crystal	space group	functional	density [g/cm³]	energy relative to competing phases [meV atom⁻¹]	E_coh [eV per atom]	density of states at the Fermi level [per eV per atom]
Ga2Ti5N3	R-3m, #166	r²SCAN	5.73	13	5.78	0.57